Formula; Space group; Functional; Result
Sr2NiRhO6; I4/m; r2SCAN+U; "⟨q_Bader⟩(Sr) 1.64 e; ⟨q_Bader⟩(Ni) 1.41 e; ⟨q_Bader⟩(Rh) 1.96 e; ⟨q_Bader⟩(O) -1.11 e"
monoclinic NaTa2Si2O8(PO4); Cc; r²SCAN; "⟨q_Bader⟩(Na) 0.91 e; ⟨q_Bader⟩(Ta) 3.16 e; ⟨q_Bader⟩(Si) 3.34 e; ⟨q_Bader⟩(P) 3.92 e; ⟨q_Bader⟩(O) -1.49 e"
orthorhombic SrLa2Te3 (strontium lanthanum telluride); Immm; r2SCAN+rVV10; "⟨q_Bader⟩(Sr) 1.41 e; ⟨q_Bader⟩(La) 1.53 e; ⟨q_Bader⟩(Te) -1.49 e"
monoclinic La6BiP2Se3; C2/m; r2SCAN+rVV10; "⟨q_Bader⟩(La) 1.60 e; ⟨q_Bader⟩(Bi) -1.55 e; ⟨q_Bader⟩(P) -1.88 e; ⟨q_Bader⟩(Se) -1.44 e"
rhombohedral Cs2Lu7CCl18; R-3; r2SCAN+rVV10; "⟨q_Bader⟩(Cs) 0.89 e; ⟨q_Bader⟩(Lu) 2.01 e; ⟨q_Bader⟩(C) -2.38 e; ⟨q_Bader⟩(Cl) -0.75 e"
orthorhombic BaAgScTe2Se; Cmcm; r2SCAN+rVV10; "⟨q_Bader⟩(Ag) 0.10 e; ⟨q_Bader⟩(Ba) 1.41 e; ⟨q_Bader⟩(Sc) 1.75 e; ⟨q_Bader⟩(Te) -1.07 e; ⟨q_Bader⟩(Se) -1.11 e"
monoclinic C2H10Cl2N2; P2_1/c; r2SCAN+rVV10; "⟨q_Bader⟩(C) 0.28 e; ⟨q_Bader⟩(H) 0.33 e; ⟨q_Bader⟩(N) -1.16 e; ⟨q_Bader⟩(Cl) -0.76 e"
trigonal SrPtIrO6 (strontium platinum iridium oxide); P312; r²SCAN; "⟨q_Bader⟩(Sr) 1.71 e; ⟨q_Bader⟩(Pt) 1.71 e; ⟨q_Bader⟩(Ir) 2.20 e; ⟨q_Bader⟩(O) -0.94 e"
orthorhombic Sc3HfAs4 (scandium hafnium arsenide); Cmmm; r²SCAN; "⟨q_Bader⟩(Sc) 1.65 e; ⟨q_Bader⟩(Hf) 1.83 e; ⟨q_Bader⟩(As) -1.70 e"
trigonal AlSiO3; P-31m; r²SCAN; "⟨q_Bader⟩(Al) 2.60 e; ⟨q_Bader⟩(Si) 2.50 e; ⟨q_Bader⟩(O) -1.70 e"
orthorhombic Ti5Zn6In intermetallic; Immm; r²SCAN; "⟨q_Bader⟩(Ti) 1.02 e; ⟨q_Bader⟩(Zn) -0.81 e; ⟨q_Bader⟩(In) -0.26 e"
tetragonal Fe2PtGa intermetallic; P4/mmm; r²SCAN; "⟨q_Bader⟩(Fe) 0.43 e; ⟨q_Bader⟩(Pt) -1.26 e; ⟨q_Bader⟩(Ga) 0.40 e"
tetragonal ordered Sr0.8Ca0.2Au; P4/mmm; r²SCAN; "⟨q_Bader⟩(Sr) 1.35 e; ⟨q_Bader⟩(Ca) 1.40 e; ⟨q_Bader⟩(Au) -1.36 e"
trigonal K3Zn2F9 (potassium zinc fluoride); P-3m1; r²SCAN; "⟨q_Bader⟩(K) 0.91 e; ⟨q_Bader⟩(Zn) 1.68 e; ⟨q_Bader⟩(F) -0.68 e"
BaAuZn3; I4mm; r²SCAN; "⟨q_Bader⟩(Ba) 1.28 e; ⟨q_Bader⟩(Au) -1.05 e; ⟨q_Bader⟩(Zn) -0.08 e"
orthorhombic Cu5AuZn7 intermetallic; Imm2; r²SCAN; "⟨q_Bader⟩(Cu) -0.19 e; ⟨q_Bader⟩(Au) -0.49 e; ⟨q_Bader⟩(Zn) 0.20 e"
Ba2TiO4; I4/mmm; r²SCAN; "⟨q_Bader⟩(Ba) 1.54 e; ⟨q_Bader⟩(Ti) 2.30 e; ⟨q_Bader⟩(O) -1.35 e"
triclinic V2O5 (vanadium oxide); P1; r2SCAN+rVV10; "⟨q_Bader⟩(V) 2.28 e; ⟨q_Bader⟩(O) -0.91 e"
monoclinic Y2Pt6Sn intermetallic; C2/m; r²SCAN; "⟨q_Bader⟩(Y) 1.87 e; ⟨q_Bader⟩(Pt) -0.76 e; ⟨q_Bader⟩(Sn) 0.86 e"
rhombohedral CaFe2O(BO3)2; R32; r2SCAN+U; "⟨q_Bader⟩(Ca) 1.66 e; ⟨q_Bader⟩(Fe) 1.88 e; ⟨q_Bader⟩(B) 2.42 e; ⟨q_Bader⟩(O) -1.47 e"
tetragonal Pd21Ge8 (palladium germanide); I4_1/a; r²SCAN; "⟨q_Bader⟩(Pd) -0.19 e; ⟨q_Bader⟩(Ge) 0.49 e"
CaWN3; C2/m; r²SCAN; "⟨q_Bader⟩(Ca) 1.56 e; ⟨q_Bader⟩(W) 2.49 e; ⟨q_Bader⟩(N) -1.35 e"
monoclinic ZrIrZn11 intermetallic; C2/m; r²SCAN; "⟨q_Bader⟩(Zr) 1.52 e; ⟨q_Bader⟩(Ir) -1.34 e; ⟨q_Bader⟩(Zn) -0.02 e"
Ba2GeS4; Ama2; r2SCAN+rVV10; "⟨q_Bader⟩(Ba) 1.51 e; ⟨q_Bader⟩(Ge) 1.41 e; ⟨q_Bader⟩(S) -1.11 e"
monoclinic Na2PTe3; C2/m; r2SCAN+rVV10; "⟨q_Bader⟩(Na) 0.84 e; ⟨q_Bader⟩(P) -0.13 e; ⟨q_Bader⟩(Te) -0.52 e"
tetragonal PtCuZn2 intermetallic; P4/mmm; r²SCAN; "⟨q_Bader⟩(Pt) -0.95 e; ⟨q_Bader⟩(Cu) 0.08 e; ⟨q_Bader⟩(Zn) 0.43 e"
rhombohedral CsBiSe2 (cesium bismuth selenide); R-3m; r2SCAN+rVV10; "⟨q_Bader⟩(Cs) 0.77 e; ⟨q_Bader⟩(Bi) 1.19 e; ⟨q_Bader⟩(Se) -0.98 e"
La2Se5; Cmcm; r2SCAN+rVV10; "⟨q_Bader⟩(La) 1.79 e; ⟨q_Bader⟩(Se) -0.72 e"
KCrHfS4; P2/m; r²SCAN; "⟨q_Bader⟩(K) 0.84 e; ⟨q_Bader⟩(Cr) 1.41 e; ⟨q_Bader⟩(Hf) 2.28 e; ⟨q_Bader⟩(S) -1.13 e"
tetragonal Ta4Nb5V intermetallic; P4/mmm; r²SCAN; "⟨q_Bader⟩(Ta) -0.12 e; ⟨q_Bader⟩(Nb) 0.06 e; ⟨q_Bader⟩(V) 0.17 e"
hexagonal Ba2PdCuSb2 (barium palladium copper antimonide); P-6m2; r2SCAN+rVV10; "⟨q_Bader⟩(Ba) 1.31 e; ⟨q_Bader⟩(Pd) -0.74 e; ⟨q_Bader⟩(Cu) -0.22 e; ⟨q_Bader⟩(Sb) -0.83 e"
Sr2Zn3AlSn4; P-4m2; r²SCAN; "⟨q_Bader⟩(Sr) 1.42 e; ⟨q_Bader⟩(Zn) -0.14 e; ⟨q_Bader⟩(Al) 0.93 e; ⟨q_Bader⟩(Sn) -0.84 e"